Simulation summary

At the PBEsol level, Zr2Sn (100) in Pnma (11.8 Å thick layer) shows a γ_surf of 1.78 J/m^2.